r2SCAN meta-GGA gives As and V on each other's sites in β-V$_4$As$_3$ (charge: 0) an E$_f$ (close antisite pair) of 4.60 eV.

CCSD(T) embedded in RPA+ predicts that diffusion of interstitial Cu in ZnO (wurtzite, q=+1) (remark: this method missed its lab check) has a migration barrier in the (0 0 1) plane of 0.34 eV.

HSE06 hybrid DFT gives La vacancy in LaAgOS (P4/nmm) (remark: The perfect crystal gains by a distortion that a defect or a carrier set off in another calculation, so it is probably unstable at 0 K, and these numbers are for the undistorted form) a (0/−) level relative to the valence band maximum of 0.02 eV, a (0/−) level's depth below the conduction band minimum of 2.35 eV, a (−/2−) level relative to the valence band maximum of 0.08 eV, a (−/2−) level's depth below the conduction band minimum of 2.29 eV, a (2−/3−) level relative to the valence band maximum of 0.19 eV and a (2−/3−) level's depth below the conduction band minimum of 2.19 eV.

r²SCAN+rVV10 with HSE06 band edges predicts that Y replacing Th in β-ThCl$_4$ (in the growth that favours it most) (remark: further charges may be stable) has a formation energy at the VBM for charge state 0 of 1.36 eV and a formation energy at the VBM for charge state -1 of 2.72 eV.

HSE06 hybrid DFT gives interstitial H in Ir3Si5 (P21/c) a (+/−) level relative to the valence band maximum of 1.20 eV and a (+/−) level's depth below the conduction band minimum of 0.30 eV.

r2SCAN meta-GGA predicts that Al replacing Ga neighboring the Li interstitial in β-Ga$_2$O$_3$ has an E$_b$ (> 0 is attractive) for Al$_\text{Ga}$[0] + Li$_\text{i}$[+] ⇌ (Al$_\text{Ga}$-Li$_\text{i}$)[+] of 0.00 eV.

r²SCAN with HSE06 band edges predicts that Cl replacing O in orthorhombic Mg$_2$(SeO$_3$)F$_2$ (Pnma) (site 4c at 0.16 0.25 0.1) has an unpaired-electron count n$_{unp}$ at a net charge of +1 of 0.00, an unpaired-electron count n$_{unp}$ at a net charge of 0 of 1 and an unpaired-electron count n$_{unp}$ at a net charge of -1 of 0.00.

HSE06 hybrid DFT predicts that Ga replacing Si neighboring Ga replacing Si in low quartz (SiO$_2$) (remark: shallow levels aren't counted) has a lowest stable net charge of -2 e.

r2SCAN meta-GGA predicts that the tetragonal SrRu$_2$Zn$_2$B(001) surface (P4/mmm) (half a layer of Sr termination above Zn) has a mean in-plane tensile surface stress of 0.1 N/m.

r²SCAN with HSE06 band edges gives Li replacing Zn in orthorhombic ZnGaAlO$_4$ (Imma) (in the growth that favours it most) (remark: further charges may be stable) a formation energy at the VBM for charge state +1 of 2.24 eV, a formation energy at the VBM for charge state 0 of 2.11 eV and a formation energy at the VBM for charge state -1 of 3.13 eV.

r2SCAN meta-GGA predicts that the rhombohedral Mg$_2$ScCr$_3$S$_8$(01$\bar{1}$2) surface (R$\bar{3}$m) (half a layer of Mg termination above S, from the bulk band edges) has an EA of 4.26 eV.

HSE06 hybrid DFT gives the cubic ordered Mg$_{0.25}$Cd$_{0.75}$Te(110) surface (P$\bar{4}$3m) (MgCdTe$_2$ termination above Cd$_2$Te$_2$, from the bulk band edges) an EA of 3.90 eV.

r²SCAN with HSE06 band edges predicts that C replacing O in orthorhombic AgNb$_3$O$_8$ (Ibam) (site 8j at 0.01 0.17 0) (remark: further charges may be stable) has an unpaired-electron count n$_{unp}$ at a net charge of +4 of 0.00, an unpaired-electron count n$_{unp}$ at a net charge of +3 of 1, an unpaired-electron count n$_{unp}$ at a net charge of +2 of 0.00 and an unpaired-electron count n$_{unp}$ at a net charge of -2 of 0.00.

r2SCAN meta-GGA gives the orthorhombic Ti$_5$Si$_4$(001) surface (Pnma) (4 Ti termination above Si) a mean in-plane tensile surface stress of 0.8 N/m.

r²SCAN+rVV10 gives Y2P (P-3m1) a single-layer strain on separation from the parent crystal of -0.9 %, a center-to-center distance between adjacent layers in the bulk of 6.31 angstrom and a minimum interlayer atom–atom distance of 3.87 angstrom.

HSE06 hybrid DFT gives S replacing F in orthorhombic Ba$_2$Y(CO$_3$)$_2$F$_3$ (Pbcn) (site 8d at 0.09 0.15 0.58) (remark: further charges may be stable) a (3+/+) level relative to the valence band maximum of 1.01 eV, a (3+/+) level's depth below the conduction band minimum of 6.35 eV, a (+/0) level relative to the valence band maximum of 2.59 eV, a (+/0) level's depth below the conduction band minimum of 4.77 eV, a (0/−) level relative to the valence band maximum of 2.67 eV and a (0/−) level's depth below the conduction band minimum of 4.69 eV.

r²SCAN with HSE06 band edges predicts that the H interstitial in orthorhombic CaTi$_2$O$_5$ (Pbam) (in the growth that favours it most) has a formation energy at the VBM for charge state +1 of -1.93 eV, a formation energy at the VBM for charge state 0 of 1.76 eV and a formation energy at the VBM for charge state -1 of 5.55 eV.

r2SCAN meta-GGA gives the tetragonal HfTi$_2$Pt$_4$Sb$_4$(001) surface (I$\bar{4}$2m) (half a layer of Pt termination above HfSb$_2$) a workfunction of 4.56 eV.

HSE06 hybrid DFT gives a Te vacancy in tetragonal AgInGeTe$_4$ (I$\bar{4}$) a (2+/0) level relative to the valence band maximum of 0.18 eV, a (2+/0) level's depth below the conduction band minimum of 1.17 eV, a (0/−) level relative to the valence band maximum of 0.88 eV, a (0/−) level's depth below the conduction band minimum of 0.47 eV, a (−/2−) level relative to the valence band maximum of 1.00 eV and a (−/2−) level's depth below the conduction band minimum of 0.35 eV.

r2SCAN meta-GGA predicts that trigonal Y$_2$O$_2$(CN$_2$) (P$\bar{3}$m1) has a convex hull distance ΔE$_{hull}$ of 0.0 meV/atom, a crystal binding energy relative to isolated atoms of 6.84 eV atom⁻¹ and a density of 4.26 g/cc.

r²SCAN with HSE06 band edges gives Al replacing Si in orthorhombic BeSiAsP (I2$_1$2$_1$2$_1$) (in the growth that favours it most) a formation energy at the VBM for charge state 0 of 0.99 eV and a formation energy at the VBM for charge state -1 of 1.05 eV.

HSE06 hybrid DFT predicts that the cubic BaF$_2$(331) surface (Fm$\bar{3}$m) (F termination above Ba, from the bulk band edges) has an EA of -0.39 eV.

r2SCAN meta-GGA predicts that the rhombohedral Ca$_3$N$_2$(0001) surface (R$\bar{3}$c) (N termination above 3 Ca, from the bulk band edges) has an ionization energy of 2.72 eV.

r²SCAN+rVV10 with HSE06 band edges predicts that S replacing Se in monoclinic GaSe (C2/m) (site 4i at 0.34 0 0.32, in the growth that favours it most) has a formation energy at the VBM for charge state 0 of 0.09 eV, a formation energy at the VBM for charge state -1 of 2.88 eV and a formation energy at the VBM for charge state -2 of 4.90 eV.